Q: What does r²SCAN+rVV10 give for HgTe2Zn (#115) (at 300 K)?
A: The lattice thermal conductivity (k_L) is 1.5 W/m·K, the isotopically pure lattice thermal conductivity is 1.5 W/m·K, the phonon thermal conductivity κ_ph in grains of size 100 nm is 1.1 W/m·K, the lattice thermal diffusivity α_L is 1.1 mm²/s, the heat capacity at constant volume (C_v) is 1.29 MJ/(m³ K) and the heat-capacity-weighted anharmonic linewidth-to-frequency ratio in percent is 4.0.